Simulation summary

hydroxylated wurtzite ZnO(0001) (5.6 bridging OH/nm²), surface O atom (bonded to 3 Zn, and to Zn of the adsorbate; level with the adsorbate-free surface's top heavy atom) beside the adsorbed product of the step O-H* + ZnEt2 → O-ZnEt* + C2H6, coverage 0.92 × 10¹⁴ cm⁻² / r2SCAN+rVV10 (remark: the slab has an unscreened polarization field; the product may have lower forms) / shortest bond length O-Zn: 2.02 Å / longest bond length O-Zn: 2.19 Å / bond length O-Zn (to the adsorbate): 1.87 Å
InGaZnO₄ (amorphous, 6.9 surface OH per nm²), surface O atom (bonded to 2 Zn, and to Hf of the adsorbate; accepting an H bond from O; 1.7 Å below the adsorbate-free surface's top heavy atom) beside intact adsorbed HfCl4, coverage 0.86 × 10¹⁴ cm⁻² / r2SCAN+rVV10 (remark: one small patch, and a learned potential made the glass; the surface is metastable, as it has a lower form; a bond of the surface opens) / shortest bond length O-Zn: 1.90 Å / longest bond length O-Zn: 1.96 Å / bond length O-Hf (to the adsorbate): 1.99 Å / hydrogen-bond length from H to its acceptor (accepted from O): 2.09 Å